Calculated properties

CoNi5Mg2C2 (space group I4/mmm) by SevenNet-0 (machine-learned potential) → arithmetic mean of the Voigt and Reuss shear moduli 24.84 GPa, Young's modulus E in the Hill approximation 70.50 GPa, frequency of the highest optical mode at Γ in the computed cell 542.0 cm^-1, ΔE_mix vs. Pm-3m Co3MgC and Pm-3m Ni3MgC 4.243 meV per atom, Voigt-Reuss-Hill Poisson ratio ν_VRH 0.419, longitudinal sound speed in the polycrystalline material 5.289 km/s
CrV3 (space group #71) by DFT-PBEsol (remark: doubtful: two programs disagree under PBEsol) → arithmetic mean of the Voigt and Reuss shear moduli 36.95 GPa, Young's modulus E in the Hill approximation 104.8 GPa, Voigt-Reuss-Hill Poisson ratio ν_VRH 0.419, longitudinal sound speed in the polycrystalline material 6.224 km/s, vt (polycrystal) 2.324 km/s, ΘD (elastic) 339.0 K
BaMgIn2 (space group Fm-3m) by PET-OMAD-S (machine-learned potential) → arithmetic mean of the Voigt and Reuss shear moduli 9.28 GPa, Young's modulus E in the Hill approximation 25.59 GPa, elastic modulus C11 46.07 GPa, elastic modulus C12 29.87 GPa, elastic modulus C44 10.16 GPa, Voigt-Reuss-Hill Poisson ratio ν_VRH 0.379
Cu2Eu2GeSi (space group #187) by SevenNet-0 (machine-learned potential) → arithmetic mean of the Voigt and Reuss shear moduli 21.35 GPa, Young's modulus E in the Hill approximation 57.69 GPa, elastic modulus C11 102.4 GPa, elastic modulus C12 64.65 GPa, elastic modulus C13 46.78 GPa, elastic modulus C33 74.70 GPa
MoN2W (space group #156) by PET-MAD-S 1.6 (machine-learned potential) → arithmetic mean of the Voigt and Reuss shear moduli 65.16 GPa, Young's modulus E in the Hill approximation 179.4 GPa, elastic modulus C11 312.0 GPa, elastic modulus C12 124.6 GPa, elastic modulus C13 258.8 GPa, elastic modulus C33 544.0 GPa
BIn2P3 (space group #119) by DFT-PBEsol → arithmetic mean of the Voigt and Reuss shear moduli 40.28 GPa, Young's modulus E in the Hill approximation 104.5 GPa, elastic modulus C11 141.0 GPa, elastic modulus C12 39.89 GPa, elastic modulus C13 65.15 GPa
FeMo8W (space group #2) by PET-OMat-S (machine-learned potential) (remark: not the ground state) → arithmetic mean of the Voigt and Reuss shear moduli 102.1 GPa, Young's modulus E in the Hill approximation 266.7 GPa, Voigt-Reuss-Hill Poisson ratio ν_VRH 0.306, longitudinal sound speed in the polycrystalline material 5.808 km/s, vt (polycrystal) 3.072 km/s, ΘD (elastic) 410.4 K
Ag8SeTe3 (space group #1) by DFT-PBEsol → arithmetic mean of the Voigt and Reuss shear moduli 11.63 GPa, Young's modulus E in the Hill approximation 32.86 GPa, frequency of the highest optical mode at Γ in the computed cell 178.3 cm^-1, ΔE_mix vs. P212121 Ag2Te and P212121 Ag2Se 5.873 meV per atom, Voigt-Reuss-Hill Poisson ratio ν_VRH 0.413, longitudinal sound speed in the polycrystalline material 3.029 km/s